Calculated properties

r²SCAN+rVV10, under hydrostatic pressure gives CsAl(CN2)2 (space group I4/mcm) a bulk modulus under hydrostatic pressure of 25 GPa.